Calculated properties

B6Sr(110) surface (#221), 11.8 Å film
functional: TPSS
remark: doubtful: it includes the strain energy of another functional's geometry
E_surf: 2.88 J m-2

Fe6Ge4Mg(10-11) surface (#166), 12.6 Å film
functional: MACE-MPA-0 (machine-learned potential)
E_surf: 1.47 J m-2

CoH6LiNa2(11-20) surface (#164), 10.0 Å film
functional: MACE-MPA-0 (machine-learned potential)
E_surf: 0.45 J m-2

AgCuInY(110) surface (#216), 9.5 Å film
functional: WC
remark: doubtful: it includes the strain energy of another functional's geometry
E_surf: 1.43 J m-2

CuFe2Zr3(110) surface (#123), 4.4 Å film
functional: DFT (LDA)
remark: doubtful: it includes the strain energy of another functional's geometry
E_surf: 1.81 J m-2

BaCoO6Os(11-20) surface (#149), 10.2 Å film
functional: DFT-r2SCAN
E_surf: 0.67 J m-2

Ag2CuSn(100) surface (#59), 6.9 Å film
functional: PET-OMat-S (machine-learned potential)
E_surf: 0.66 J m-2

IrPdSi2(001) surface (#11), 12.1 Å film
functional: DFT-PBEsol
E_surf: 2.12 J m-2